Calculated properties

* NbGeTe4, neutral Ge vacancy (VGe) in a sheet, 36-atom supercell: DFT (PBEsol) DOS within ~0.4 eV of EF 0.387 states/eV per atom
* rhombohedral Al7Au2Sr3 (R-3m): HSE06 hybrid DFT DOS within ~0.4 eV of EF 0.339 states/eV per atom
* NbIr2Rh (P4/mmm): DFT-LDA DOS within ~0.4 eV of EF 0.489 states/eV per atom
* monoclinic Ti5NbC6 (C2/m): HSE06 hybrid DFT DOS within ~0.4 eV of EF 0.152 states/eV per atom
* tetragonal BiY2O2 (I4/mmm), Pd-for-Bi substitution (PdBi), 1-in-5 replacement: r2SCAN meta-GGA DOS within ~0.4 eV of EF 0.124 states/eV per atom
* tetragonal Mo5W2 (I4/mmm), neutral W vacancy (VW), 35-atom supercell: r²SCAN+SOC DOS within ~0.4 eV of EF 0.544 states/eV per atom
* orthorhombic Ru5Mo2W (Fmm2), neutral W-on-Ru antisite (WRu) (site 1 of 3), 32-atom supercell: GAM DOS within ~0.4 eV of EF 0.974 states/eV per atom
* HfZrS2Te2, Bi substituting for Te (next to 2 Hf and 1 Zr) in a sheet, 8.33% Bi: DFT (PBEsol) DOS within ~0.4 eV of EF 0.289 states/eV per atom
* orthorhombic Co3Ru3Ge2Si4 (Amm2), neutral Co-on-Ge antisite (CoGe), 36-atom supercell: DFT (PBEsol) DOS within ~0.4 eV of EF 0.562 states/eV per atom, spin polarization near the Fermi level -0.79 %, M_tot per cell 2.814 μ_B, maximum atom-resolved spin moment 0.665 μ_B
* Fe6CoNi5Pt2 (Amm2): r2SCAN meta-GGA DOS within ~0.4 eV of EF 0.739 states/eV per atom, spin polarization near the Fermi level -62.94 %, maximum atom-resolved spin moment 3.154 μ_B
* monoclinic Ge2Si3C3 (Pm): r2SCAN meta-GGA DOS within ~0.4 eV of EF 0.172 states/eV per atom
* rhombohedral CuCo3S8 (R-3), Sn-for-Co substitution (SnCo), 1-in-6 replacement: r2SCAN meta-GGA DOS within ~0.4 eV of EF 0.359 states/eV per atom, spin polarization near the Fermi level 47.90 %, M_tot per cell 5.139 μ_B, maximum atom-resolved spin moment 1.323 μ_B
* orthorhombic In4AgPd3Ba2 (C222): r²SCAN+SOC DOS within ~0.4 eV of EF 0.557 states/eV per atom
* trigonal Si5C (P-3m1), Ge-for-C substitution (GeC), 1-in-6 replacement: HSEsol DOS within ~0.4 eV of EF 0.024 states/eV per atom
* NiAgAl3 (I4mm): SG4 DOS within ~0.4 eV of EF 0.424 states/eV per atom
* ThSi2-type YSi2: N12 DOS within ~0.4 eV of EF 0.441 states/eV per atom
* Ni7PdAu6Al2 (C2): r2SCAN meta-GGA (remark: doubtful: the average over energy may be far from the value at the Fermi level itself, and can even change the other way) DOS within ~0.4 eV of EF 0.759 states/eV per atom
* tetragonal Al3Cr4 (I4/mmm), Ga-for-Al substitution (GaAl) (next to 8 Al and 6 Cr), 1-in-15 replacement: r2SCAN meta-GGA (remark: doubtful) DOS within ~0.4 eV of EF 0.349 states/eV per atom, spin polarization near the Fermi level 35.47 %, M_tot per cell 4.86 μ_B, maximum atom-resolved spin moment 1.991 μ_B
* tetragonal Rh5Ru4 (I4/mmm), Fe-for-Rh substitution (FeRh) (next to 8 Rh and 4 Ru), 1-in-15 replacement: r²SCAN+rVV10 DOS within ~0.4 eV of EF 0.981 states/eV per atom, spin polarization near the Fermi level -2.22 %, M_tot per cell 1.942 μ_B, maximum atom-resolved spin moment 3.172 μ_B
* V6Fe7 (R-3m): SOGGA (remark: doubtful) DOS within ~0.4 eV of EF 1.342 states/eV per atom, spin polarization near the Fermi level -3.93 %, maximum atom-resolved spin moment 1.375 μ_B
* L12 AlPt3: DFT (PBEsol) DOS within ~0.4 eV of EF 0.574 states/eV per atom
* rhombohedral Al9LaCa2 (R-3m), Ba-for-La substitution (BaLa), 1-in-4 replacement: HSE06 hybrid DFT DOS within ~0.4 eV of EF 0.374 states/eV per atom
* cubic Ba4Sb3 (I-43d): HSE06 hybrid DFT DOS within ~0.4 eV of EF 0.845 states/eV per atom
* tetragonal Ag2CaGe2 (I4/mmm), neutral Ag vacancy (VAg), 25-atom supercell: r2SCAN meta-GGA DOS within ~0.4 eV of EF 0.348 states/eV per atom
* Sr6AuN (C2/m), neutral Sr interstitial, 32-atom cell: r²SCAN+rVV10+SOC DOS within ~0.4 eV of EF 0.735 states/eV per atom
* orthorhombic AgRhLa2Mg4 (Amm2): HSE06 hybrid DFT DOS within ~0.4 eV of EF 0.491 states/eV per atom
* tetragonal ordered Zr0.5Ti0.5PdCuAl (P-4m2), Sc-for-Ti substitution (ScTi), 1-in-4 replacement: r²SCAN+SOC DOS within ~0.4 eV of EF 0.445 states/eV per atom
* rhombohedral FeV3Hf2 (R-3m): DFT (PBEsol) DOS within ~0.4 eV of EF 1.017 states/eV per atom
* hexagonal SnCu3 (P6_3/mmc): MS-B86bl DOS within ~0.4 eV of EF 0.261 states/eV per atom
* orthorhombic Pd4PtNb (Cmmm): DFT (PBEsol) DOS within ~0.4 eV of EF 0.710 states/eV per atom
* cubic ordered Li2RhAl0.25Ga0.75 (P-43m): AM05 DOS within ~0.4 eV of EF 0.319 states/eV per atom
* hexagonal Zn2RhLa6 (P-62m), neutral Rh self-interstitial (Rh_i), 27-atom supercell: TM DOS within ~0.4 eV of EF 1.182 states/eV per atom